{"compound": "cubic perovskite cesium cadmium chloride", "system": "+3% biaxial strain in the (001) plane, other dimensions held", "method": "PET-OMAD-S+D3(BJ) (machine-learned potential)", "energy difference ΔE with respect to the unstrained lattice [meV per atom]": 12.88, "⟨σ∥⟩ (tension positive) [GPa]": 2.288}
{"compound": "monoclinic Cd₃HgSTe₃", "space_group": "Pm", "system": "+1% biaxial strain in the (100) plane", "method": "PBEsol", "energy difference ΔE with respect to the unstrained lattice [meV per atom]": 1.313, "⟨σ∥⟩ (tension positive) [GPa]": 0.739}
{"compound": "monoclinic CoMo₂S₄", "space_group": "C2/m", "system": "-1% biaxial strain in the (010) plane", "method": "PET-OMat-S (machine-learned potential)", "energy difference ΔE with respect to the unstrained lattice [meV per atom]": 2.156, "⟨σ∥⟩ (tension positive) [GPa]": -2.283}
{"compound": "tetragonal BrCsF", "space_group": "I4/mmm", "system": "+1.5% biaxial strain in the (001) plane, other dimensions held", "method": "PBEsol", "energy difference ΔE with respect to the unstrained lattice [meV per atom]": 1.068, "⟨σ∥⟩ (tension positive) [GPa]": 0.535}
{"compound": "monoclinic BaGa₈Sr", "space_group": "C2/m", "system": "-1% uniaxial strain along [100]", "method": "PET-MAD-S 1.6 (machine-learned potential)", "energy difference ΔE with respect to the unstrained lattice [meV per atom]": 0.575, "σ_uniaxial (tensile > 0) [GPa]": -0.866}
{"compound": "orthorhombic SSe₂Sn₄Te", "space_group": "Pmm2", "system": "-1% biaxial strain in the (001) plane", "method": "PET-MAD-S 1.6 (machine-learned potential)", "energy difference ΔE with respect to the unstrained lattice [meV per atom]": 2.618, "⟨σ∥⟩ (tension positive) [GPa]": -0.694}
{"compound": "monoclinic Ge₁₁Sn₅", "space_group": "Pm", "system": "+0.8% biaxial strain in the (001) plane", "method": "GFN1-xTB (tight binding)", "energy difference ΔE with respect to the unstrained lattice [meV per atom]": 1.068, "⟨σ∥⟩ (tension positive) [GPa]": 0.753}
{"compound": "orthorhombic Al₂CuRu", "space_group": "Cmmm", "system": "-1% biaxial strain in the (100) plane", "method": "PET-MAD-S 1.6 (machine-learned potential)", "energy difference ΔE with respect to the unstrained lattice [meV per atom]": 2.262, "⟨σ∥⟩ (tension positive) [GPa]": -2.798}
{"compound": "monoclinic Mo₂TaW₅", "space_group": "Pm", "system": "-2% biaxial strain in the (010) plane", "method": "MACE-MPA-0 (machine-learned potential)", "energy difference ΔE with respect to the unstrained lattice [meV per atom]": 22.70, "⟨σ∥⟩ (tension positive) [GPa]": -11.69}
{"compound": "alpha-tin monoxide", "system": "+1.5% biaxial strain in the (001) plane", "method": "PBE+D3(BJ)", "energy difference ΔE with respect to the unstrained lattice [meV per atom]": 3.609, "⟨σ∥⟩ (tension positive) [GPa]": 2.366}
{"compound": "tetragonal barium titanate", "space_group": "P4mm", "system": "+0.75% biaxial strain in the (001) plane", "method": "PET-OMAD-S (machine-learned potential)", "energy difference ΔE with respect to the unstrained lattice [meV per atom]": 1.230, "⟨σ∥⟩ (tension positive) [GPa]": 2.044}
{"compound": "orthorhombic CoGa₄Th", "space_group": "Cmcm", "system": "-4.5% uniaxial strain along [001]", "method": "r²SCAN+SOC", "energy difference ΔE with respect to the unstrained lattice [meV per atom]": 14.50, "σ_uniaxial (tensile > 0) [GPa]": -6.157}
{"compound": "monoclinic niobium oxide diiodide (NbOI₂)", "space_group": "C2", "system": "-1% uniaxial strain along [001]", "method": "MACE-MPA-0+D3(BJ) (machine-learned potential)", "energy difference ΔE with respect to the unstrained lattice [meV per atom]": 0.598, "σ_uniaxial (tensile > 0) [GPa]": -0.701}
{"compound": "orthorhombic BST50 (BaSrTi₂O₆)", "space_group": "Pmm2", "system": "+0.5% biaxial strain in the (100) plane", "method": "PET-OMat-S+D3(BJ) (machine-learned potential)", "energy difference ΔE with respect to the unstrained lattice [meV per atom]": 0.429, "⟨σ∥⟩ (tension positive) [GPa]": 1.179}
{"compound": "cristobalite-type BAsO4", "space_group": "I-4", "system": "+1% uniaxial strain along [110]", "method": "PET-OMAD-S+D3(BJ) (machine-learned potential)", "energy difference ΔE with respect to the unstrained lattice [meV per atom]": 0.344, "σ_uniaxial (tensile > 0) [GPa]": 0.919}
{"compound": "orthorhombic tridymite (silica)", "space_group": "C222₁", "system": "+1% biaxial strain in the (001) plane", "method": "Tersoff (force field)", "energy difference ΔE with respect to the unstrained lattice [meV per atom]": 1.394, "⟨σ∥⟩ (tension positive) [GPa]": 1.391}
{"compound": "hexagonal Ni₂SSe", "space_group": "P6̄m2", "system": "+1% uniaxial strain along [1-100]", "method": "SevenNet-l3i5 (machine-learned potential)", "energy difference ΔE with respect to the unstrained lattice [meV per atom]": 0.012, "σ_uniaxial (tensile > 0) [GPa]": -0.002}
{"compound": "monoclinic AgF₆Na₅", "space_group": "P2/m", "system": "+1.6% uniaxial strain along [100]", "method": "PBE", "energy difference ΔE with respect to the unstrained lattice [meV per atom]": 0.547, "σ_uniaxial (tensile > 0) [GPa]": 0.951}
{"compound": "CuInSe2", "space_group": "P-4m2", "system": "+2% biaxial strain in the (001) plane", "method": "r²SCAN", "energy difference ΔE with respect to the unstrained lattice [meV per atom]": 3.597, "⟨σ∥⟩ (tension positive) [GPa]": 1.229}
{"compound": "rhombohedral Mn₂STe", "space_group": "R3̄m", "system": "+2.4% uniaxial strain along [0001]", "method": "PET-OMat-S (machine-learned potential)", "energy difference ΔE with respect to the unstrained lattice [meV per atom]": 3.497, "σ_uniaxial (tensile > 0) [GPa]": 2.389}
{"compound": "hexagonal Al₃C₃La", "space_group": "P6₃/mmc", "system": "+2.4% biaxial strain in the (0001) plane, other dimensions held", "method": "SevenNet-0 (machine-learned potential)", "energy difference ΔE with respect to the unstrained lattice [meV per atom]": 15.59, "⟨σ∥⟩ (tension positive) [GPa]": 7.412}
{"compound": "monoclinic N₈Nb₄Ta₃V", "space_group": "Cm", "system": "+2.4% biaxial strain in the (001) plane, other dimensions held", "method": "SevenNet-l3i5 (machine-learned potential)", "energy difference ΔE with respect to the unstrained lattice [meV per atom]": 26.57, "⟨σ∥⟩ (tension positive) [GPa]": 15.63}
{"compound": "trigonal Mo₂SeTe₃", "space_group": "P3m1", "system": "+2.4% biaxial strain in the (0001) plane", "method": "rev-vdW-DF2", "energy difference ΔE with respect to the unstrained lattice [meV per atom]": 13.13, "⟨σ∥⟩ (tension positive) [GPa]": 3.603}
{"compound": "monoclinic Al₂CuTi₃", "space_group": "P2/m", "system": "+2% biaxial strain in the (001) plane", "method": "MACE-MPA-0 (machine-learned potential)", "energy difference ΔE with respect to the unstrained lattice [meV per atom]": 9.490, "⟨σ∥⟩ (tension positive) [GPa]": 4.709}